Simulation summary

KAlZr2O6 [Amm2, #38] by DFT-PBEsol => V/N 18.0 Å³ per atom
LaCu2InO4 [C2/m, #12], +1% equibiaxial strain in (001) by DFT-PBE => unit cell dimension a 11.81 Å, cell parameter along the b axis 3.680 Å, lattice parameter c 6.202 Å, theoretical density 5.593 g/cc, ⟨dNN⟩ 1.951 Å, shortest In–neighbor distance in the first coordination shell 2.193 Å
GePb2C2 [R3m] by rev-vdW-DF2 => heat of formation 1.08 eV per atom
Ga2NP [P-4m2, #115] by r2SCANh => calculated smallest direct gap 0.358 eV
alpha-GeS by DFT (LDA) => shear modulus (VRH average) 32.86 GPa, Hill-averaged Young's modulus 79.43 GPa, Poisson's ratio (Hill) 0.209
HfZrGe2O8 [I-4], +1.5% biaxial strain in the (001) plane by SevenNet-0 (machine-learned potential) => strain energy 5.920 meV per atom, average in-plane stress (tensile positive) 5.783 GPa
SrCaW2O6 [P4/mmm, #123] by DFT-PBEsol => V/N 12.3 Å³ per atom
CoAlO3 [R-3, #148], P = 3 GPa by DFT-PBE => me* 1.77 m0